DFT results

amorphous InGaZnO4 (cooled at 270 K/ps), O atom (bonded to 2 In and 2 Zn; 3.61 Å from the defect) at an O vacancy (charge +2; the missing O was bonded to 1 In, 1 Ga and 1 Zn; nearest metals In at 2.6 Å, Zn at 2.7 Å, Zn at 2.8 Å, Ga at 2.9 Å and In at 3.1 Å) by LAK on r2SCAN geometries (remark: such values missed their lab check; a learned potential made the glass; includes a lasting rearrangement of the glass) -> ¹⁷O quadrupole coupling constant (C_Q) 2.61 MHz